First-principles data

A neutral S-on-Ga antisite (next to 1 Ga and 3 Se) in Ga2SeS (P-6m2) (32-atom cell) was studied in LDA, where its net spin magnetization integrated over the cell equals 1 μ_B and its highest spin magnetic moment among all atomic sites equals 0.504 μ_B. Zinc-site gallium in cobalt zinc oxide (CoZnO3) (R-3, No. 148) (1 in every 8 substituted) was studied in PBE, where its net spin magnetization integrated over the cell equals 7 μ_B and its highest spin magnetic moment among all atomic sites equals 0.674 μ_B. A neutral cadmium vacancy in cadmium metastannate (CdSnO3) (C2/m, No. 12) (30 atoms per supercell) was studied in PBE, where its net spin magnetization integrated over the cell equals 2 μ_B and its highest spin magnetic moment among all atomic sites equals 0.346 μ_B. A neutral cadmium vacancy (site 1 of 2) in magnesium cadmium zinc oxide (MgCd2ZnO4) (Pm, No. 6) (32 atoms per supercell) was studied in PBEsol, where its net spin magnetization integrated over the cell equals 1.948 μ_B and its highest spin magnetic moment among all atomic sites equals 0.230 μ_B.